DFT results

CLaMo2Si2 in P4/mmm / GGA-PBEsol / formation energy per atom: -0.55 eV/atom
Al3Mn2Ni in P4/mmm / GGA-PBEsol / formation energy per atom: -0.38 eV/atom
B4W in Immm / RPA@r2SCAN / formation energy per atom: -0.10 eV/atom
ordered Ta2W0.5Mo0.5 in P4/mmm / DFT-LDA (remark: doubtful: it includes the strain energy of another functional's geometry) / formation energy per atom: -0.09 eV/atom
S7Sn2TeW2 in P1 / HSE (remark: doubtful: it includes the strain energy of another functional's geometry) / formation energy per atom: -0.20 eV/atom
Al2As4In3Sb in Cm / GGA-PBEsol / formation energy per atom: -0.23 eV/atom
ordered CdS0.6Te0.4 in R3m / r2SCAN+SOC (remark: doubtful: it includes the strain energy of another functional's geometry) / formation energy per atom: -0.67 eV/atom
In2Sb4Se4Te5 in Cm, sheet, 1 layer / r2SCAN+D3(BJ)-ATM / formation energy per atom: -0.23 eV/atom
MgPd3Sc2 in P4/mmm / MACE-MPA-0 (machine-learned potential) / formation energy per atom: -0.86 eV/atom
AsBiCa2Mg in Cmc21 / DFT-LDA (remark: doubtful: it includes the strain energy of another functional's geometry) / formation energy per atom: -0.97 eV/atom
Bi3O4S8Sc5 in Imm2 / rev-vdW-DF2 / formation energy per atom: -1.84 eV/atom
BaCl4Pb in P4/mmm / rSCAN (remark: doubtful: it includes the strain energy of another functional's geometry) / formation energy per atom: -2.13 eV/atom